First-principles data

[WC] wolframite InNbO4: theoretical bandgap = 3.09 eV
[DFT (PBEsol)] La2Rh4PtBi3 (P-4m2): theoretical bandgap = 0.00 eV
[OFR2] BaVO3 (P-3m1): theoretical bandgap = 0.00 eV
[HSE06 hybrid DFT] La2Ag3Al (Fmmm): theoretical bandgap = 0.00 eV
[GFN1-xTB (tight binding)] Cu2MgCl4 (Aem2), external pressure of 0.5 GPa: theoretical bandgap = 1.33 eV
[DFT (PBEsol)] Hf2Ga2C (R-3m): theoretical bandgap = 0.00 eV
[LAK] Ca2Ir3As4 (P4mm), at the lattice parameters of Ca2Co3As4: theoretical bandgap = 0.00 eV
[HSE06 hybrid DFT] La4Cu4O4SSe3 (P4mm): theoretical bandgap = 2.80 eV
[r2SCAN meta-GGA] Ca4GeTe2S3 (C2): theoretical bandgap = 2.10 eV
[HSE06 hybrid DFT] HfMoO5 (Amm2), external pressure of 2 GPa (remark: doubtful): theoretical bandgap = 0.22 eV
[WC] MnCr2Co5 (Cmmm): theoretical bandgap = 0.00 eV
[PBEsol+DMFT] RhAu3Cu4 (I4/mmm): theoretical bandgap = 0.00 eV
[DD-RSH-CAM] B2S2O9 (C2): theoretical bandgap = 12.36 eV
[HSE06 hybrid DFT] Ta5W4Ni (P4/mmm): theoretical bandgap = 0.00 eV
[HSE06 hybrid DFT] MgLa2 (I4/mmm): theoretical bandgap = 0.00 eV
[evGW0@r2SCAN] LiLa2AuO2Se2 (P-4m2): theoretical bandgap = 2.55 eV
[HSEsol] W5MoNi2 (P-4m2): theoretical bandgap = 0.00 eV
[DD-r2SCANH] LiAcFeH6 (P3m1): theoretical bandgap = 2.49 eV
[HSE06 hybrid DFT] Ca2ScRuO6 (C2/m), at the lattice parameters of Sr2ScRuO6: theoretical bandgap = 2.02 eV
[DFT-LDA] DyCu2Si2 (I4/mmm), ε_[001] = +2%, uniaxial: theoretical bandgap = 0.00 eV
[GW (G₀W₀@r2SCAN)] In3N2P (Cmc21): theoretical bandgap = 0.69 eV
[HSE06 hybrid DFT] Mg2Mn3S2Te3 (R3m): theoretical bandgap = 1.45 eV
[DD-PBE0] Sc2S3 (Fddd): theoretical bandgap = 1.95 eV [experiment: band gap = 2.8 eV]
[rev-vdW-DF2] Sc2SeTe2 (R3m): theoretical bandgap = 0.23 eV
[HSE06 hybrid DFT] Ba2SrY3Ag3Sn3 (Imm2), +2% equibiaxial strain in (100): theoretical bandgap = 0.00 eV
[r2SCAN meta-GGA] MgAuF5 (P-1): theoretical bandgap = 2.58 eV
[DFT (PBEsol)] ScV2B6 (P6/mmm): theoretical bandgap = 0.00 eV
[HSE06 hybrid DFT] CoNi3Si2 (P-6m2): theoretical bandgap = 0.00 eV
[r2SCAN meta-GGA] Ta5Fe4Cu (P4/mmm): theoretical bandgap = 0.00 eV
[vdW-DF-C09] Ti4CrAlN2 (P-6m2): theoretical bandgap = 0.00 eV
[HSE06 hybrid DFT] ZnTiP2O8 (C2/m): theoretical bandgap = 3.90 eV
[AM05] AgHgCdSiS4 (I-4): theoretical bandgap = 0.00 eV